At the r²SCAN+rVV10 level, C14H17NO2S3 (P-1) shows a hole mass (at 3° from b) of 7.9 m_e and a hole mass (at 4° from the normal to the ab plane) of 15 m_e. At the r2SCAN level, ScVCo2Sb2 (Pmn21, orthorhombic) shows a hole mass (along a) of 0.77 m_e and a hole mass (along c) of 1.5 m_e. According to r²SCAN+rVV10, LiCu5Br12 (C2/m, monoclinic) has a hole mass (along b) of 1.4 m_e, a hole mass (at 6° from c) of 4.1 m_e and a hole mass (at 6° from the normal to the bc plane) of 41 m_e. According to r2SCAN, NaAu(IO3)4 (P21/c) has a hole mass (at 3° from [10−1]) of 6.2 m_e, a hole mass (along b) of 6.5 m_e and a hole mass (at 11° from [101]) of 13 m_e. According to r²SCAN+U+rVV10, Mn3Sb2O4I4 (Cmce, orthorhombic) has a hole mass (along a) of 1.2 m_e and a hole mass (along c) of 27 m_e. According to r2SCAN, KCuNpS3 (Cmcm) has a hole mass (along a) of 2.1 m_e, a hole mass (along c) of 2.2 m_e and a hole mass (along b) of 12 m_e. According to r2SCAN, Ca2InRh3O8 (R3m, rhombohedral) has a hole mass (in the ab plane) of 3.7 m_e and a hole mass (along c) of 7.6 m_e. At the r2SCAN level, AgTa2F11 (Ibam) shows a hole mass (along c) of 16 m_e and a hole mass (along b) of 31 m_e.